Compound	Space group	Case	Functional	Result
KMnZn3F9	P-6c2	-	PBE+U	highest spin moment of any atom 4.680 μB
half-Heusler yttrium platinum bismuthide	-	uniaxial strain ε = +2% along [111]	optB88-vdW	strain energy 3.336 meV atom⁻¹; applied uniaxial stress (σ > 0 for tension) 2.091 GPa